Simulation summary

When Mg on Ga's site next to Mn on Ga's site in wurtzite GaN (space group P63mc) (charge +1, spin 1, about Cs symmetry, nucleus: Ga with 4 N at 1.93 to 2.05 Å, 3.19 Å from the atom with the most spin) is calculated with PBEsol on HSE06 geometries, the nuclear quadrupole coupling constant (NQCC) of gallium-69 is 26.8 MHz and the Voronoi spin population of the atom is 0.009 electrons. We ran PBEsol on HSE06 geometries on Li substituting for Ga paired with Ca substituting for Ga (Li_Ga–Ca_Ga) in beta-gallia (charge -2, spin 1/2, on the Ga site with 4 O at a mean 1.84 Å and the Ga site with 6 O at a mean 2.00 Å, about C1 symmetry, nucleus: Ga with 6 O at 1.93 to 2.03 Å, 1.93 Å from the atom with the most spin) and found that its nuclear quadrupole coupling constant (NQCC) of gallium-69 is 11.2 MHz and its Voronoi spin population of the atom is -0.005 electrons. When Ga substituting for Hf paired with Al substituting for Zr (Ga_Hf–Al_Zr) in HZO (space group No. 7) (polar orthorhombic phase, Hf and Zr in alternate (001) planes, charge -1, spin 1/2, about C1 symmetry, nucleus: Ga with 5 O at 1.92 to 2.12 Å, part of the defect, 2.31 Å from the atom with the most spin) is calculated with DD-PBE0 on HSE06 geometries (remark: this charge is never the stable one), the nuclear quadrupole coupling constant (NQCC) of gallium-69 is 34.7 MHz and the Voronoi spin population of the atom is -0.004 electrons. When an Al vacancy defect paired with Ga substituting for Al (Vac_Al–Ga_Al) in w-aluminum nitride (charge 0, spin 3/2, about Cs symmetry, nucleus: Ga with 4 N at 1.92 to 1.95 Å, part of the defect, 3.75 Å from the atom with the most spin) is calculated with DD-PBE0 on HSE06 geometries, the nuclear quadrupole coupling constant (NQCC) of gallium-69 is -7.87 MHz and the Voronoi spin population of the atom is -0.002 electrons. We ran DD-PBE0 on HSE06 geometries on a Ga substitutional (Ga_C) in carbon (space group No. 227) (charge +1, spin 1, about C3v symmetry, nucleus: Ga with 4 C at 1.76 to 1.82 Å, part of the defect, 1.82 Å from the atom with the most spin) (remark: probably depends on the cell's size) and found that its nuclear quadrupole coupling constant (NQCC) of gallium-69 is -69.1 MHz and its Voronoi spin population of the atom is 0.131 electrons.